Zn_Sn in Cu3Au-type Pd3Sn (1 out of 8) was studied in hybrid DFT (HSE06), where its computed HOMO-LUMO gap equals 0.000 eV.
Cl_C in cubic La6In2CO (space group Fm-3m, No. 225) (1 out of 4) was studied in DFT (PBEsol) (remark: doubtful), where its energy of substitution equals -2.4 eV.
Within r2SCAN+rVV10, a (100) slab of tetragonal Sr2NiH5 (strontium nickel hydride) (space group I4mm, No. 107) (10.3 Å slab) is found to have an E_vac − E_F of 2.4 eV.
hexagonal Ti4SiC2As (space group P-6m2, No. 187) was studied in DFT (r2SCAN), where its unit-cell parameter a equals 3.135 Å, its cell length c equals 12.34 Å, its density ρ equals 5.037 g/cm^3, its mean nearest-neighbour distance equals 2.271 Å and its closest atom–atom distance equals 2.144 Å.
Within DFT (r2SCAN), As_Ni in D019 Ni3In (1 out of 18) is found to have a unit-cell parameter a of 5.362 Å, a cell length c of 4.159 Å and a per-atom volume change ΔV/V_0 of 2.445 %.
Within DFT (r2SCAN), a (100) slab of monoclinic MgCu5 intermetallic (space group C2/m, No. 12) (3.9 Å slab) is found to have an E_vac − E_F of 4.4 eV.
Within hybrid DFT (HSE06), Ag_Hg in stannite-type Cu2HgSiTe4 (1 out of 5) is found to have a computed maximum gap around the Fermi energy of 0.907 eV and a computed HOMO-LUMO gap of 0.000 eV.
Within SOGGA, a (110) slab of tetragonal Y5Bi4S (yttrium bismuth sulfide) (space group I4/m, No. 87) (20.4 Å slab) is found to have a density of electronic states g(E) within roughly 0.2 eV on either side of the Fermi level of 0.301 states/eV per atom.
Within DFT (PBEsol), hexagonal Zr6SnBi2 intermetallic (space group P-62m, No. 189) is found to have a density of electronic states g(E) within roughly 0.2 eV on either side of the Fermi level of 0.446 states/eV per atom, a VRH shear modulus G of 43.71 GPa, a VRH Young's modulus of 116.0 GPa, a stiffness matrix element C11 of 174.3 GPa, a stiffness matrix element C12 of 97.64 GPa and a stiffness matrix element C13 of 79.41 GPa.
Within DFT (r2SCAN), a (110) slab of tetragonal Ni5Ga4Al intermetallic (space group P4/mmm, No. 123) (4.1 Å slab) is found to have an E_vac − E_F of 4.8 eV.
Within DFT (r2SCAN), I substituting for Te in Cs2NaLiTe2 (space group P-4m2) (1 in 8) is found to have an energy of substitution of 1.2 eV.
Within rev-vdW-DF2, Bi2O2ClBr (space group P4mm) is found to have a CBM effective mass of 0.40 m₀.
Within DFT (r2SCAN), monoclinic Al6NP4As (space group Pm, No. 6) is found to have a unit-cell parameter a of 6.511 Å, a b-axis length of 3.772 Å and a cell length c of 9.230 Å.
Within vdW-DF3-opt2, a neutral Ag vacancy (next to 9 Ag and 3 Cu) in Ag2Cu3Al2 (space group R3m) (28-atom cell, from the pure elements) (remark: doubtful: it includes the strain energy of another functional's geometry) is found to have a formation energy of 0.8 eV.
Within hybrid DFT (HSE06), Mg3ZnO4 (space group Imm2) is found to have an enthalpy of formation of -2.4 eV per atom.
Neutral Mg_Bi in a sheet of MgZnBi intermetallic (pure-element reservoirs, 24-atom supercell) was studied in WC (remark: doubtful: it includes the strain energy of another functional's geometry), where its formation energy equals 1.0 eV.